MgSb2 [I4122], temperature: 600, bands: hse06, carriers: electrons, doping: 19 by AMSET without the carriers' screening of phonons (r²SCAN's bands fitted to HSE06's, with spin-orbit coupling) -> AMSET thermopower at n = 10¹⁹ cm⁻³ and T = 600 K -374 μV/K, maximum n-type power factor at 600 K (AMSET) 49.7 μW/(cm K²), n-type PF_max at 600 K (AMSET, best axis) 60.2 μW/(cm K²), thermoelectric power factor (PF) anisotropy ratio, best/worst axis, with electron doping optimised for the best axis (AMSET, T = 600 K) 2.1, maximum n-type thermoelectric figure of merit at 600 K for an assumed κL 1.47
Ca3V2O8 [P21/c] by PBEsol -> magnetization M 0.00 Bohr magnetons per atom
Fe3NiP10S2 [P-1] by PBEsol -> G 120 GPa, E-modulus 287 GPa
Te3Se [C2] by r²SCAN+rVV10 -> cell volume per atom 32.1 Å3/atom
Zn3Al [R-3m] by G0W0@r²SCAN -> G0W0 electron lifetime at 2 eV 15.2 fs, inelastic mean free path (IMFP) of 2 eV electrons from G₀W₀ 18.0 nm, inelastic mean free path (IMFP) of 5 eV electrons from G₀W₀ 5.0 nm, G0W0 hole lifetime at 2 eV 10.9 fs, hole IMFP at 2 eV (G0W0) 12.9 nm
Mn3Al5 [I4/mmm] by r²SCAN -> G 86 GPa, E-modulus 200 GPa
TlPaO3 [Pm-3m] by HSE06 -> static dielectric constant 39.5
Sc6CrS8 [I4/mmm] by r²SCAN+rVV10 -> theoretical band gap 0.00 eV
MnAg3 [P4/mmm], (102) slab by r²SCAN -> surface energy 1.05 J m⁻²
Sc6Sb2SeBr6 [P-31m] by r²SCAN -> width of the spectral range with hyperbolic behavior 0.33 eV, chroma 13, L* value 46, a* (redness/greenness) 12, CIELAB b* -5, plasma energy (minimum over polarisation directions) 0.34 eV
InGaSe3 [P61] by r²SCAN+rVV10 -> bulk elastic modulus 33 GPa
Bi2CoFeO6 [R3] by HSE06 -> theoretical lowest direct bandgap 3.04 eV, mass density 8.92 g/cm^3, E_hull (compound itself excluded from the hull) 86 meV/atom
Sr5Cu2O8 [P4/mnc] by r²SCANh -> cell volume per atom 17.1 Å3/atom
RbCu6As2 [I4/mmm] by r²SCAN -> intrinsic resistivity at 300 K 27.4 μΩ-cm
LiCr(TeO3)2 [P3] by r²SCAN+U, with HSE06's ε∞ -> maximum phonon frequency ω_max at Γ (with NAC) 864 cm⁻¹
Ta4ReSi2As [I4/mcm] by PBEsol -> bulk elastic modulus 238 GPa